DFT results

YTaS$_4$ [C2/c, monoclinic] was studied in r²SCAN+rVV10 shifted to the HSE06 gap, where its computed absorption onset relative to the band gap equals 0.18 eV, its threshold energy for direct absorption of 10 per micrometer equals 2.87 eV, its α at 589 nm (direct transitions only) equals 0.00 per μm and its η$_{max}$ of an ideal 0.5 μm thick solar cell (direct transitions only) equals 12.0 %.
Within r²SCAN+rVV10 shifted to the HSE06 gap, Cu$_2$CrSe$_4$ [I$\bar{4}$2m, tetragonal] is found to have a computed absorption onset relative to the band gap of 0.29 eV, a threshold energy for direct absorption of 10 per micrometer of 1.50 eV, an α at 589 nm (direct transitions only) of 38 per μm and a η$_{max}$ of an ideal 0.5 μm thick solar cell (direct transitions only) of 22.2 %.
RbBeRhSe$_3$ [Cmcm, orthorhombic] was studied in r²SCAN shifted to the HSE06 gap, where its computed absorption onset relative to the band gap equals 0.01 eV, its threshold energy for direct absorption of 10 per micrometer equals 1.04 eV, its α at 589 nm (direct transitions only) equals 22 per μm and its η$_{max}$ of an ideal 0.5 μm thick solar cell (direct transitions only) equals 31.3 %.
Ag$_2$HF$_3$ [P$\bar{1}$, triclinic] was studied in r²SCAN shifted to the HSE06 gap, where its computed absorption onset relative to the band gap equals 0.71 eV, its threshold energy for direct absorption of 10 per micrometer equals 5.03 eV, its α at 589 nm (direct transitions only) equals 0.00 per μm and its η$_{max}$ of an ideal 0.5 μm thick solar cell (direct transitions only) equals 2.4 %.
NaBa3TaS6 [R-3c] was studied in r²SCAN+rVV10 shifted to the HSE06 gap, where its computed absorption onset relative to the band gap equals 0.04 eV, its threshold energy for direct absorption of 10 per micrometer equals 2.46 eV, its α at 589 nm (direct transitions only) equals 0.00 per μm and its η$_{max}$ of an ideal 0.5 μm thick solar cell (direct transitions only) equals 17.6 %.
Na3Mn2USe6 [C2/m] was studied in r²SCAN shifted to the HSE06 gap, where its computed absorption onset relative to the band gap equals 0.29 eV, its threshold energy for direct absorption of 10 per micrometer equals 1.76 eV, its α at 589 nm (direct transitions only) equals 22 per μm and its η$_{max}$ of an ideal 0.5 μm thick solar cell (direct transitions only) equals 24.8 %.
TlSr$_2$AtO$_6$ [R3, rhombohedral] was studied in r²SCAN shifted to the HSE06 gap, where its computed absorption onset relative to the band gap equals 0.83 eV, its threshold energy for direct absorption of 10 per micrometer equals 2.55 eV, its α at 589 nm (direct transitions only) equals 0.00 per μm and its η$_{max}$ of an ideal 0.5 μm thick solar cell (direct transitions only) equals 7.5 %.
AuSbS$_2$ [P$\bar{1}$, triclinic] was studied in r²SCAN+rVV10 shifted to the HSE06 gap, where its computed absorption onset relative to the band gap equals 0.16 eV, its threshold energy for direct absorption of 10 per micrometer equals 2.66 eV, its α at 589 nm (direct transitions only) equals 1.8 per μm and its η$_{max}$ of an ideal 0.5 μm thick solar cell (direct transitions only) equals 20.4 %.